Calculations on La6SbAs2Te3 (space group C2/m, monoclinic) with r2SCAN+rVV10 yield a distance between the nearest lanthanum and arsenic atoms of 3.04 Å, a distance between the nearest lanthanum and antimony atoms of 3.17 Å and a distance between the nearest lanthanum and tellurium atoms of 3.22 Å.
Calculations on Y2BiSe (space group R-3m) with r2SCAN+rVV10 yield a distance between the nearest yttrium and selenium atoms of 2.94 Å and a distance between the nearest yttrium and bismuth atoms of 3.09 Å.